Computed values

crystal & space group & case & functional & remark & surface energy [J/m2] \\
\hline
HfTiNbN$_3$(110) surface & I4mm, #107 & 4.4 Å thin film & MACE-MPA-0 (machine-learned potential) & - & 1.3 \\
β-Ge3N4 & P63/m & (0001) surface, 4.7 Å film & PBE+D3 & doubtful: it includes the strain energy of another functional's geometry & 2.2 \\
YSc$_5$N$_6$(100) surface & C2/m, #12 & 14.3 Å thin film & PW91 & doubtful: it includes the strain energy of another functional's geometry & 2.8 \\
Cd3SSeTe & Imm2 & (010) surface, 11.1 Å film & PBE & - & 0.2 \\
CoCu$_2$(110) surface & I4/mmm, #139 & 6.9 Å thin film & revPBE & doubtful: it includes the strain energy of another functional's geometry & 1.8 \\
FeSi-type ruthenium monosilicide(001) surface & P2$_1$3, #198 & 11.7 Å thin film & PBE+D2 & doubtful: it includes the strain energy of another functional's geometry & 2.8 \\
Cd$_3$ZnSe$_2$Te$_2$(11$\bar{2}$0) surface & P3m1, #156 & 4.4 Å thin film & PET-OMat-S+D3(BJ) (machine-learned potential) & - & 0.3 \\
IrCoNiSi6 & P3m1 & (11-20) surface, 5.8 Å film & LDA & doubtful: it includes the strain energy of another functional's geometry & 1.9 \\
ordered NiGe$_{0.5}$Si$_{0.5}$(100) surface & Pmn2$_1$, #31 & 10.2 Å thin film & PBEsol & doubtful: it includes the strain energy of another functional's geometry & 1.8 \\
AlGaO$_3$(11$\bar{2}$0) surface & R3c, #161 & 7.3 Å thin film & PET-OMAD-S (machine-learned potential) & - & 1.7 \\
tetragonal strontium hafnium oxide(100) surface & I4/mcm, #140 & 5.7 Å thin film & PBEsol & - & 1.2 \\
CoPtAl$_2$(110) surface & P4/mmm, #123 & 6.4 Å thin film & r2SCAN & doubtful: it includes the strain energy of another functional's geometry & 1.7 \\
Si$_3$CSn$_2$(010) surface & Imm2, #44 & 5.9 Å thin film & PBEsol & - & 1.0 \\
Hg$_2$ZnS$_2$Se(11$\bar{2}$0) surface & P3m1, #156 & 10.4 Å thin film & PBE+D3(BJ) & doubtful: it includes the strain energy of another functional's geometry & 0.3 \\
AuCu3Sn4 & C2/m & (010) surface, 6.3 Å film & PET-OMat-S (machine-learned potential) & - & 0.7 \\
tin(IV) oxide (SnO$_2$) & P3$_1$21, #152 & (0001) face, 8.3 Å thin film & PET-OMAD-S (machine-learned potential) & - & 0.5 \\